With DFT-r2SCAN, we obtain for GaPSSe3 (P1) a longest distance from Se to its first shell of neighbours of 2.428 Å.